| Crystal | Space group | System | Functional | Remark | Principal ⁴⁷Ti hyperfine value (smallest in size) [MHz] | Principal ⁴⁷Ti hyperfine value (middle in size) [MHz] | Principal ⁴⁷Ti hyperfine value (largest in size) [MHz] | Core-polarization part of the isotropic ⁴⁷Ti hyperfine coupling [MHz] |
|---|---|---|---|---|---|---|---|---|
| rutile titanium dioxide | P4$_{2}$/mnm | vanadium-on-Ti substitution, charge 0, spin 1/2, about C2v symmetry, nucleus: Ti with 6 O at 1.94 to 1.98 Å, 3.58 Å from the atom with the most spin, mean of 4 alike | HSE | hardly checked against measurements for such a metal; its structure isn't quite that of the measured centre | -1.80 | -1.82 | -2.69 | 0.36 |